SiO2 on InGaZnO4 (both amorphous), added N atom (bonded to 1 O at 1.47 Å, 1 Si at 1.78 Å, 1 Zn at 1.91 Å and 1 In at 2.28 Å; 0.3 Å into the amorphous InGaZnO4 from the interface) at an O vacancy with added N (charge +1; 0.3 Å into the amorphous InGaZnO4 from the interface) in a stack by HSE06 (remark: one small model of the interface; includes a wider rearrangement of the stack) => ground-state intrinsic atomic orbital (IAO) charge on the nitrogen atom -0.75 e